Computed values

Task: estimate the r²SCAN result for Ti10ZnSb5 [I422].
Answer: CIE L* 72, color coordinate a* 4, CIE 1976 b* coordinate 4 and CIE 1976 a,b chroma 5

Task: estimate the HSE result for KPb2LaCl8 [Pmmm].
Answer: calculated smallest direct band-gap energy Eg,dir 4.34 eV, calculated band gap in the presence of spin-orbit coupling 3.87 eV and calculated minimum vertical band gap in the presence of SOC 3.87 eV

Q: What does r²SCAN+rVV10 give for C10H14B2Cl4N2O4Pd [P-1]?
A: The N 2p orbital occupancy per atom is 3.5, the band center ε_2p − E_VBM of occupied N states is -7.58 eV, the H 1s orbital occupancy per atom is 0.6, the band center ε_1s − E_VBM of occupied H states is -6.99 eV, the Pd 4d orbital occupancy per atom is 8.8 and the band center ε_4d − E_VBM of occupied Pd states is -1.35 eV.

Task: estimate the r²SCAN result for MgAu2Zn2Ga2 [C2/m].
Answer: reflectance dip wavelength 650 nm and R at the reflectance dip 59 %